DFT results

We ran DFT-r2SCAN on the Zn-H pair (Zn_Si–H_i) in silicon-I (defect charge 0, near-Cs geometry, strictly C1) and found that its defect bond length d_H-Si from a single-k-point calculation in the 64-site supercell is 1.497 angstrom and its total magnetic moment (spin contribution) is 1 Bohr magnetons.